DFT results

SnGa2MgN4 (Pc) by DFT-r2SCAN => magnetic moment per atom 0.00 μ_B/atom
Y4CoTe (Pnma) by DFT-r2SCAN => maximum magnetic moment on an individual atom 1.30 μ_B, saturation magnetic polarisation J_s 0.00 T, abs((N_↑ − N_↓)/(N_↑ + N_↓)) at E_F 0.00 %, min(E_non-FM) − E_FM -45 meV per magnetic atom
ZnSr2P2 (I4/mmm) by DFT-HSE06 => calculated lowest direct bandgap 1.62 eV
Al8Zr3Y (R3m) by DFT-r2SCAN => heat of formation -0.58 eV atom⁻¹
AgBa2O3 (Immm) by DFT-r2SCAN => modulus of rigidity 40 GPa, modulus of elasticity 103 GPa
(H3O)I (R3m) by diffusion Monte Carlo on cohesion (with LDA's fixed nodes) => cohesive energy E_coh from diffusion quantum Monte Carlo 2.90 eV atom⁻¹
Sn2Se3 (tin sesquiselenide) (P-3m1) by DFT-r2SCAN => K_0 28 GPa
Be4RuV (F-43m) by the RPA on formation and cohesion (on r2SCAN's orbitals) => RPA energy of formation ΔE_f -0.448 eV atom⁻¹
Au8Ir (I4/mmm) by DFT-r2SCAN => K_0 170 GPa
Zn2BO4H (P21) by r2SCAN+rVV10 => modulus of rigidity 22 GPa, modulus of elasticity 55 GPa
NiMnSi2 (P21) by DFT-r2SCAN => volume 11.3 Å3/atom
Au2Pt (P-3m1) by DFT-r2SCAN => crystallographic density D_x 19.56 g/cm³, energy above the convex hull of competing phases 12 meV per atom, cohesive energy of the solid 4.16 eV atom⁻¹, DOS(E_F) 0.41 per eV per atom